DFT results

Within transition-state theory on HSE06-D3(BJ)//r2SCAN+rVV10, the reaction Hf-N-H* + SiH2I2 → Hf-N-SiH2I* + HI (next cycle's ligand exchange; following N-H* + HfCl4 → N-HfCl3* + HCl and then N-HfCl3* + NH3 → N-HfCl2(NH2)* + HCl and then N-HfCl2(NH2)* + NH3 → N-HfCl(NH2)2* + HCl and then N-HfCl(NH2)2* + NH3 → N-Hf(NH2)3* + HCl; the grafted Hf is bonded to one N and two NH2 of the surface) on β-Si3N4(0001) with 6.0 NH2 and 6.0 NH per nm² (1.50 nm² cell) (remark: r2SCAN+rVV10 missed its lab check on barriers; a higher saddle may lie on the way) is found to have a log10 of the rate constant of crossing the barrier in s⁻¹ (from the adsorbed state, 100 °C) of -10.1, a log10 of the rate constant of crossing the barrier in s⁻¹ (from the adsorbed state, 200 °C) of -5.3, a log10 of the rate constant of crossing the barrier in s⁻¹ (from the adsorbed state, 300 °C) of -2.1 and a log10 of the rate constant of crossing the barrier in s⁻¹ (from the adsorbed state, 400 °C) of 0.1.

Within transition-state theory on HSE06-D3(BJ)//r2SCAN+rVV10 with a CCSD(T) cluster correction, the etch step (*O)3Si(OH) + H2O(g) + NH3(g) → (*O)2Si(OH)2 + *OH + NH3(g) (H2O breaking the Si-O back bond, with NH3 as the proton's relay) on α-cristobalite SiO2(101) at a single-silanol coverage of 4.9 groups/nm² (supercell cross-section 1.63 nm²) (remark: r2SCAN+rVV10 missed its lab check on barriers; the products lie above the transition state) is found to have a log10 of the rate constant of crossing the barrier in s⁻¹ (from the adsorbed state, 25 °C) of -8.7, a log10 of the rate constant of crossing the barrier in s⁻¹ (from the adsorbed state, 250 °C) of -0.2 and a log10 of the rate constant of crossing the barrier in s⁻¹ (from the adsorbed state, 600 °C) of 4.3.

Within transition-state theory on RPBE//r2SCAN+rVV10, the reaction Ga(CH3)2* → GaCH3* + CH3* (decomposition of an adsorbed fragment; the group's CH3 moves to a surface Ga atom that is two bonds from its site, and its Ga atom bonds to a surface As atom that is bonded to its site) at a threefold atom at the trench's edge and the dimer atom that it bears (Ga-CH3 and As-Ga(CH3)2) on otherwise clean GaAs(001)-β2(2×4) (2.55 nm² cell) (remark: r2SCAN+rVV10 missed its lab check on barriers; the surface rearranged as it relaxed) is found to have a log10 of the rate constant of crossing the barrier in s⁻¹ (400 °C) of 2.7, a log10 of the rate constant of crossing the barrier in s⁻¹ (550 °C) of 4.5 and a log10 of the rate constant of crossing the barrier in s⁻¹ (700 °C) of 5.7.

The etch step *Co + *Cl → CoCl(g) (the Co is an adatom, and takes Cl from the terrace) on Co(0001) with 1.2 Cl per nm² on its terrace (0.84 nm² cell) was studied in transition-state theory on rev-vdW-DF2//r2SCAN+rVV10 (remark: not checked against measurements; the products lie above the transition state), where its log10 of the rate constant of crossing the barrier in s⁻¹ (25 °C) equals 6.4, its log10 of the rate constant of crossing the barrier in s⁻¹ (250 °C) equals 9.2 and its log10 of the rate constant of crossing the barrier in s⁻¹ (600 °C) equals 10.7.

Within transition-state theory on HSE06-D3(BJ)//r2SCAN+rVV10 with a ωB97M-V cluster correction, the reaction CH3* + H* → CH4(g) (recombinative desorption) at the two atoms of one dimer (Si-CH3 and Si-H) on otherwise H-terminated Si(001)-(2×1) (periodic surface cell, 2.36 nm²) (remark: r2SCAN+rVV10 missed its lab check on barriers) is found to have a log10 of the rate constant of crossing the barrier in s⁻¹ (400 °C) of -9.7, a log10 of the rate constant of crossing the barrier in s⁻¹ (600 °C) of -4.4, a log10 of the rate constant of crossing the barrier in s⁻¹ (800 °C) of -1.0 and a log10 of the rate constant of crossing the barrier in s⁻¹ (1000 °C) of 1.3.

The reaction GeH2* → Ge* + H2(g) (elimination from an adsorbed fragment; the group's H leaves with one of its own H atoms) bridging neighbouring atoms of two dimers in one row (Ge and Ge) on otherwise clean 1 ML Ge/Si(001)-(2×1) (periodic surface cell, 2.36 nm²) was studied in transition-state theory on RPBE//r2SCAN+rVV10 (remark: not checked against measurements; other bonds change too; the surface rearranged as it relaxed), where its log10 of the rate constant of crossing the barrier in s⁻¹ (400 °C) equals 6.0, its log10 of the rate constant of crossing the barrier in s⁻¹ (600 °C) equals 7.8, its log10 of the rate constant of crossing the barrier in s⁻¹ (800 °C) equals 8.8 and its log10 of the rate constant of crossing the barrier in s⁻¹ (1000 °C) equals 9.6.

The reaction O-H* + ZnCl2 → O-ZnCl* + HCl (first ligand exchange) on OH-covered bixbyite In2O3(111), bridging OH site density 3.4 per nm² (periodic surface cell, 1.78 nm²) was studied in transition-state theory on ωB97M-V//r2SCAN+rVV10 (remark: r2SCAN+rVV10 missed its lab check on barriers; the products lie above the transition state), where its log10 of the rate constant of crossing the barrier in s⁻¹ (from the adsorbed state, 100 °C) equals -15.1, its log10 of the rate constant of crossing the barrier in s⁻¹ (from the adsorbed state, 200 °C) equals -8.9, its log10 of the rate constant of crossing the barrier in s⁻¹ (from the adsorbed state, 300 °C) equals -4.9 and its log10 of the rate constant of crossing the barrier in s⁻¹ (from the adsorbed state, 400 °C) equals -2.1.

Within transition-state theory on r2SCAN+rVV10, the etch step (*NH)2(*O)SiF + HF(g) + H2O(g) → (*NH)2SiF2 + *OH + H2O(g) (HF breaking the Si-O back bond, with H2O as the proton's relay) on amorphous Si2N2O with 1.7 NH2, 3.4 OH and 3.4 NH per nm² (at the Si that starts bonded to F at 1.59, O at 1.64, N at 1.69 and N at 1.71 Å, whose 1.64 Å bond breaks, 1.18 nm² cell) (remark: this method missed its lab check on barriers; a lower path may exist; its edge-sharing tetrahedra may be unusually reactive; one patch of a glass that a learned potential made; one site of one small amorphous model; the surface is metastable, as it has a lower form) is found to have a log10 of the rate constant of crossing the barrier in s⁻¹ (from the adsorbed state, 25 °C) of -19.9, a log10 of the rate constant of crossing the barrier in s⁻¹ (from the adsorbed state, 250 °C) of -6.4 and a log10 of the rate constant of crossing the barrier in s⁻¹ (from the adsorbed state, 600 °C) of 0.7.

Within transition-state theory on r2SCAN+rVV10, the reaction SiH3* + H* → SiH2* + H2(g) (elimination from an adsorbed fragment; the group's H leaves with the other site's H) at neighbouring atoms of two dimers in one row (Ge-SiH3 and Ge-H) on otherwise H-terminated Ge(001)-(2×1) (periodic surface cell, 2.56 nm²) (remark: not checked against measurements; may be too high, as the path was followed without spin) is found to have a log10 of the rate constant of crossing the barrier in s⁻¹ (300 °C) of -8.5, a log10 of the rate constant of crossing the barrier in s⁻¹ (400 °C) of -5.2 and a log10 of the rate constant of crossing the barrier in s⁻¹ (500 °C) of -2.7.

The reaction O-H* + TaCl5 → O-TaCl4* + HCl (first ligand exchange) on hydroxylated m-HfO2(001) with 7.6 bridging OH groups per nm² (periodic surface cell, 1.06 nm²) was studied in transition-state theory on rev-vdW-DF2//r2SCAN+rVV10 (remark: r2SCAN+rVV10 missed its lab check on barriers; a lower path may exist), where its log10 of the rate constant of crossing the barrier in s⁻¹ (from the adsorbed state, 100 °C) equals 5.4, its log10 of the rate constant of crossing the barrier in s⁻¹ (from the adsorbed state, 200 °C) equals 6.9, its log10 of the rate constant of crossing the barrier in s⁻¹ (from the adsorbed state, 300 °C) equals 7.9 and its log10 of the rate constant of crossing the barrier in s⁻¹ (from the adsorbed state, 400 °C) equals 8.7.

Within transition-state theory on HSE06-D3(BJ)//r2SCAN+rVV10, the ligand transfer Cl* + H(Me2amd) → Me2amd* + HCl (Me2amd = N,N'-dimethylacetamidinate), which hands Me2amd to a top Cu atom (originally bonded to 3 Cl) on CuCl(110) facet (1.60 nm^2 surface supercell) (remark: r2SCAN+rVV10 missed its lab check on barriers; a higher saddle may lie on the way; the products lie above the transition state; the whole slab distorted, so it may not be the real surface) is found to have a log10 of the rate constant of crossing the barrier in s⁻¹ (from the adsorbed state, 150 °C) of -8.4, a log10 of the rate constant of crossing the barrier in s⁻¹ (from the adsorbed state, 250 °C) of -4.5 and a log10 of the rate constant of crossing the barrier in s⁻¹ (from the adsorbed state, 350 °C) of -1.8.

The reaction N (adatom) + Si (top layer) → N (top layer) + Si (adatom) (an adatom's exchange into the top layer) on bare Si(001)-(2×1) surface, biaxial strain +1.5% (periodic surface cell, 2.44 nm²) was studied in transition-state theory on r2SCAN+rVV10 (remark: not checked against measurements; its electronic state is in doubt), where its log10 of the rate constant of crossing the barrier in s⁻¹ (400 °C) equals 3.9, its log10 of the rate constant of crossing the barrier in s⁻¹ (600 °C) equals 6.0, its log10 of the rate constant of crossing the barrier in s⁻¹ (800 °C) equals 7.3 and its log10 of the rate constant of crossing the barrier in s⁻¹ (1000 °C) equals 8.2.